{"compound": "Ca3CoRhO6", "space_group": "R-3c", "system": "neutral Co vacancy, 44-atom cell", "method": "DFT (PBEsol)", "remark": "doubtful: the run may have ended in a false, metastable or unconverged electronic or spin state", "density of states within about 0.4 eV of the Fermi level [states/eV per atom]": 0.542, "spin polarisation near the Fermi level [%]": -35.41}
{"compound": "Sn6Si5C", "space_group": "Cm", "system": "Co substituting for Si (site 5 of 5), 1 in 15", "method": "DFT-LDA", "density of states within about 0.4 eV of the Fermi level [states/eV per atom]": 0.204}
{"compound": "InPd5Se", "space_group": "P4/mmm, no. 123", "method": "vdW-DF", "density of states within about 0.4 eV of the Fermi level [states/eV per atom]": 0.424}
{"compound": "AlCu2Pt4Ru", "space_group": "P4/mmm, no. 123", "method": "HSE06 hybrid DFT", "density of states within about 0.4 eV of the Fermi level [states/eV per atom]": 0.526}
{"compound": "Co3Mn2Ge", "space_group": "P-3m1, no. 164", "system": "Ga_Ge, substituted fraction x = 1/6", "method": "DFT (PBEsol)", "density of states within about 0.4 eV of the Fermi level [states/eV per atom]": 0.540, "spin polarisation near the Fermi level [%]": 78.52, "net spin moment of the cell [μB]": 53, "largest spin moment on one atom [μB]": 2.858}
{"compound": "ordered WSe1.5Te0.5", "system": "S_Se (site 1 of 3) in a sheet, doped with 5.56% sulfur", "method": "DFT (PBEsol)", "density of states within about 0.4 eV of the Fermi level [states/eV per atom]": 0.236}
{"compound": "LaMnAl11", "space_group": "P-1", "method": "DFT-LDA", "density of states within about 0.4 eV of the Fermi level [states/eV per atom]": 0.466}
{"compound": "ordered LaPdSi0.5Ge1.5", "space_group": "Amm2, no. 38", "method": "HSE06 hybrid DFT", "density of states within about 0.4 eV of the Fermi level [states/eV per atom]": 0.334, "energy of mixing from LaPdGe2 and LaPdSi2 in the Cmcm structure [meV/atom]": 14.10}
{"compound": "PtZn3", "space_group": "Pmmn", "method": "r2SCAN+rVV10", "density of states within about 0.4 eV of the Fermi level [states/eV per atom]": 0.258}
{"compound": "delta-tungsten mononitride", "space_group": "P-6m2, no. 187", "method": "DFT (PBEsol)", "density of states within about 0.4 eV of the Fermi level [states/eV per atom]": 0.525}
{"compound": "CuPt4CoW2", "space_group": "Pmmm, no. 47", "method": "AM05", "density of states within about 0.4 eV of the Fermi level [states/eV per atom]": 1.225, "largest spin moment on one atom [μB]": 1.288}
{"compound": "ScMgSe2", "space_group": "P-3m1, no. 164", "system": "S_Se (next to 3 Mg and 3 Sc), substituted fraction x = 1/18", "method": "r2SCAN+D3(BJ)-ATM+SOC", "density of states within about 0.4 eV of the Fermi level [states/eV per atom]": 0.338}